isolated Br⁰–Nb⁰ atom pair, different orbitals for different spins, lowest state found; scalar-relativistic r2SCAN; expectation value of S² (2.2 Å apart): 6.02
an isolated pair of neutral He and Al atoms, lowest electronic state found, spin-unrestricted; scalar-relativistic r2SCAN; expectation value of S² (2 Å apart): 0.77; expectation value of S² (2.2 Å apart): 0.76; expectation value of S² (2.4 Å apart): 0.76; expectation value of S² (2.6 Å apart): 0.76; expectation value of S² (2.8 Å apart): 0.76
isolated Na⁰–V⁰ atom pair, different orbitals for different spins, lowest state found; scalar-relativistic r2SCAN; expectation value of S² (1.6 Å apart): 6.18; expectation value of S² (1.8 Å apart): 6.18; expectation value of S² (2 Å apart): 6.13; expectation value of S² (2.2 Å apart): 6.14; expectation value of S² (2.4 Å apart): 6.17; expectation value of S² (2.6 Å apart): 6.21
isolated Os⁰–Pb⁰ atom pair, different orbitals for different spins, lowest state found; scalar-relativistic r2SCAN; expectation value of S² (0.45 Å apart): 3.00; expectation value of S² (0.5 Å apart): 2.00; expectation value of S² (0.6 Å apart): 0.00; expectation value of S² (0.7 Å apart): 0.00; expectation value of S² (0.8 Å apart): 0.00; expectation value of S² (0.9 Å apart): 0.00
isolated Se⁰–Pd⁰ atom pair, different orbitals for different spins, lowest state found; scalar-relativistic r2SCAN (remark: the basis may hold a barely bound electron too tightly); expectation value of S² (0.35 Å apart): 1.00
isolated Cr⁰–Xe⁰ atom pair, different orbitals for different spins, lowest state found; scalar-relativistic r2SCAN; expectation value of S² (2.2 Å apart): 12; expectation value of S² (2.4 Å apart): 12; expectation value of S² (2.6 Å apart): 12; expectation value of S² (2.8 Å apart): 12; expectation value of S² (3 Å apart): 12; expectation value of S² (3.25 Å apart): 12
isolated Ca⁰–Sb⁰ atom pair, different orbitals for different spins, lowest state found; scalar-relativistic r2SCAN; expectation value of S² (0.6 Å apart): 3.76; expectation value of S² (0.7 Å apart): 3.76; expectation value of S² (0.8 Å apart): 3.76; expectation value of S² (0.9 Å apart): 3.76; expectation value of S² (1 Å apart): 0.75; expectation value of S² (1.1 Å apart): 0.75
isolated neutral La–La atom pair, different orbitals for different spins, lowest state found; scalar-relativistic r2SCAN; expectation value of S² (2.4 Å apart): 0.21; expectation value of S² (2.6 Å apart): 12.01
isolated V⁰–Bi⁰ atom pair, different orbitals for different spins, lowest state found; scalar-relativistic r2SCAN; expectation value of S² (1.3 Å apart): 6.10; expectation value of S² (1.4 Å apart): 6.08; expectation value of S² (1.5 Å apart): 6.12; expectation value of S² (1.6 Å apart): 6.13; expectation value of S² (1.8 Å apart): 6.18; expectation value of S² (2 Å apart): 2.46
isolated O⁰–Ar⁰ atom pair, different orbitals for different spins, lowest state found; scalar-relativistic r2SCAN; expectation value of S² (0.8 Å apart): 0.00; expectation value of S² (0.9 Å apart): 0.00; expectation value of S² (1 Å apart): 0.00; expectation value of S² (1.1 Å apart): 0.00; expectation value of S² (1.2 Å apart): 0.00; expectation value of S² (1.3 Å apart): 0.00
isolated Ga⁰–In⁰ atom pair, different orbitals for different spins, lowest state found; scalar-relativistic r2SCAN; expectation value of S² (0.7 Å apart): 0.00; expectation value of S² (0.8 Å apart): 0.00; expectation value of S² (0.9 Å apart): 0.00; expectation value of S² (1 Å apart): 2.01; expectation value of S² (1.1 Å apart): 2.01; expectation value of S² (1.2 Å apart): 2.01
isolated Co⁰–Sb⁰ atom pair, different orbitals for different spins, lowest state found; scalar-relativistic r2SCAN; expectation value of S² (2.2 Å apart): 6.06
isolated Cl⁰–Lu⁰ atom pair, different orbitals for different spins, lowest state found; scalar-relativistic r2SCAN; expectation value of S² (0.3 Å apart): 0.00; expectation value of S² (0.35 Å apart): 0.00; expectation value of S² (0.4 Å apart): 0.00; expectation value of S² (0.45 Å apart): 2.00; expectation value of S² (0.5 Å apart): 0.00; expectation value of S² (0.6 Å apart): 0.00
an isolated pair of neutral Ca and In atoms, lowest electronic state found, spin-unrestricted; scalar-relativistic r2SCAN; expectation value of S² (1.2 Å apart): 3.77; expectation value of S² (1.3 Å apart): 0.76; expectation value of S² (1.4 Å apart): 0.76; expectation value of S² (1.5 Å apart): 3.75; expectation value of S² (1.6 Å apart): 3.75; expectation value of S² (1.8 Å apart): 3.75
isolated Ga⁰–Mo⁰ atom pair, different orbitals for different spins, lowest state found; scalar-relativistic r2SCAN; expectation value of S² (1.3 Å apart): 3.77; expectation value of S² (1.4 Å apart): 3.78; expectation value of S² (1.5 Å apart): 3.79; expectation value of S² (1.6 Å apart): 3.80; expectation value of S² (1.8 Å apart): 3.85; expectation value of S² (2 Å apart): 8.88
isolated Sc⁰–I⁰ atom pair, different orbitals for different spins, lowest state found; scalar-relativistic r2SCAN; expectation value of S² (0.25 Å apart): 2.01; expectation value of S² (0.3 Å apart): 1.01; expectation value of S² (0.35 Å apart): 0.42; expectation value of S² (0.4 Å apart): 2.01; expectation value of S² (0.45 Å apart): 0.60; expectation value of S² (0.5 Å apart): 0.00
isolated Ga⁰–Te⁰ atom pair, different orbitals for different spins, lowest state found; scalar-relativistic r2SCAN; expectation value of S² (1.4 Å apart): 0.75; expectation value of S² (1.5 Å apart): 0.75; expectation value of S² (1.6 Å apart): 0.75; expectation value of S² (1.8 Å apart): 0.76; expectation value of S² (2 Å apart): 0.76; expectation value of S² (2.2 Å apart): 0.76
an isolated pair of neutral Zr and Sn atoms, lowest electronic state found, spin-unrestricted; scalar-relativistic r2SCAN; expectation value of S² (1.3 Å apart): 2.02; expectation value of S² (1.4 Å apart): 2.02; expectation value of S² (1.5 Å apart): 2.01; expectation value of S² (1.6 Å apart): 2.01; expectation value of S² (1.8 Å apart): 2.02; expectation value of S² (2 Å apart): 2.02
isolated neutral Si–Si atom pair, different orbitals for different spins, lowest state found; scalar-relativistic r2SCAN; expectation value of S² (0.4 Å apart): 2.01; expectation value of S² (0.45 Å apart): 2.03; expectation value of S² (0.5 Å apart): 0.40; expectation value of S² (0.6 Å apart): 0.00; expectation value of S² (0.7 Å apart): 0.00; expectation value of S² (0.8 Å apart): 0.00
isolated P⁰–Cr⁰ atom pair, different orbitals for different spins, lowest state found; scalar-relativistic r2SCAN; expectation value of S² (1.8 Å apart): 4.24; expectation value of S² (2 Å apart): 4.77
isolated H⁰–Mg⁰ atom pair, different orbitals for different spins, lowest state found; scalar-relativistic r2SCAN; expectation value of S² (0.05 Å apart): 0.76; expectation value of S² (0.07 Å apart): 0.76; expectation value of S² (0.1 Å apart): 0.76; expectation value of S² (0.125 Å apart): 0.76; expectation value of S² (0.15 Å apart): 0.76; expectation value of S² (0.2 Å apart): 0.76
isolated Mo⁰–Au⁰ atom pair, different orbitals for different spins, lowest state found; scalar-relativistic r2SCAN; expectation value of S² (1.4 Å apart): 3.76; expectation value of S² (1.5 Å apart): 8.76; expectation value of S² (1.6 Å apart): 8.77; expectation value of S² (1.8 Å apart): 8.77; expectation value of S² (2 Å apart): 8.77; expectation value of S² (2.2 Å apart): 8.78
isolated Mo⁰–Cs⁰ atom pair, different orbitals for different spins, lowest state found; scalar-relativistic r2SCAN; expectation value of S² (2.4 Å apart): 8.85; expectation value of S² (2.6 Å apart): 8.89; expectation value of S² (2.8 Å apart): 8.91; expectation value of S² (3 Å apart): 8.93
isolated Na⁰–W⁰ atom pair, different orbitals for different spins, lowest state found; scalar-relativistic r2SCAN; expectation value of S² (1.2 Å apart): 3.80; expectation value of S² (1.3 Å apart): 3.79; expectation value of S² (1.4 Å apart): 3.86; expectation value of S² (1.5 Å apart): 3.86; expectation value of S² (1.6 Å apart): 8.88; expectation value of S² (1.8 Å apart): 8.90